Calculated properties

Crystal & Case & Functional & Remark & Adsorption energy relative to that on the clean surface (positive = destabilized) [eV] \\
\hline
Ru(cod)(CO)3 adsorbed on Ru(0001) precovered with 7.5 NH per nm² & 1.59 nm² cell, cod: 1,5-cyclooctadiene & RPBE//rev-vdW-DF2 & the same calculation in rev-vdW-DF2 missed its lab check on clean surfaces; it may split as it lands; a ligand is bound by another atom than usual; the layer has a lower arrangement that the search missed & 1.47 \\